DFT results

Task: estimate the LDA result for RbNaMoF6 (P312).
Answer: volume per atom 17.1 Å³ per atom

Task: estimate the r²SCAN+D3(BJ) result for CsRbCa2P2 (P4mm).
Answer: m_h* (harmonic average over directions) 0.967 m0

Q: What does rev-vdW-DF2 give for PtSn4S10 (P-3m1)?
A: The m_h* (harmonic average over directions) is 2.069 m0.

Task: estimate the PBEsol result for Ru6CoCu (Pm-3).
Answer: formation energy 0.43 eV per atom